Within r2SCAN, InSrNa$_2$F$_8$ (Pmmm) is found to have a net magnetic moment μ of 0.08 μ_B/atom.